{"formula": "Mo3VSe8", "sg": "No. 187", "case": "substitutional Ga on the Mo site (Ga_{Mo}) (site 2 of 2), 1 out of 9", "xc": "rVV10", "energy of substitution [eV]": 3.46}